GaMg2 [Pnnm] | r2SCAN, from the optical spectrum | plasma energy of the free electrons: 7.20 eV